Simulation summary

HSE06 ΔSCF on r2SCAN+rVV10 geometries run on bare monoclinic HfO2(001), F atom (bonded to 2 Hf of the surface; F-surface Hf 2.06 to 2.16 Å) of reacted ClF3 (split into ClF (on O) and 2 × F (on Hf)), coverage 0.95 per nm² (remark: not checked against measurements; the surface is metastable, as it has a lower form; other products may be lower) finished: core-level F 1s binding-energy shift (relative to F bonded to Cl in gaseous ClF3, a mean over 3 such atoms) = -2.72 eV